| formula | symmetry | system | method | result |
|---|---|---|---|---|
| Ga8P3NAs4 | #160 | (0001) in-plane biaxial strain of +1.5% | GFN1-xTB (tight binding) | energy relative to the unstrained cell 3.983 meV/atom; mean in-plane stress, positive in tension 1.868 GPa |
| ZnGaInO4 | #160 | (0001)-plane biaxial strain: +2.4%, cell clamped out of plane | DFT-PBEsol | energy relative to the unstrained cell 14.54 meV/atom; mean in-plane stress, positive in tension 8.191 GPa |
| AlYO3 | #167 | (0001) in-plane biaxial strain of +0.5% | DFT-PBEsol | energy relative to the unstrained cell 0.674 meV/atom; mean in-plane stress, positive in tension 2.457 GPa |
| GeSi5 | #156 | (0001) in-plane biaxial strain of +0.75% | optB88-vdW | energy relative to the unstrained cell 1.473 meV/atom; mean in-plane stress, positive in tension 1.484 GPa |
| LuKS2 | #166 | (10-10) in-plane biaxial strain of +3% | DFT-PBEsol | energy relative to the unstrained cell 12.82 meV/atom; mean in-plane stress, positive in tension 2.727 GPa |
| Si2CGe | Pm | +2.4% uniaxial strain along [001], other dimensions held | PET-OMat-S (machine-learned potential) | energy relative to the unstrained cell 5.962 meV/atom; uniaxial stress, positive in tension 4.939 GPa |
| Sn2HfBa3O9 | #123 | (001) in-plane biaxial strain of -1% | optB88-vdW | energy relative to the unstrained cell 2.796 meV/atom; mean in-plane stress, positive in tension -3.105 GPa |
| Ru | - | (10-10)-plane biaxial strain: +2.25%, cell clamped out of plane | EAM (force field) | energy relative to the unstrained cell 13.50 meV/atom; mean in-plane stress, positive in tension 8.195 GPa |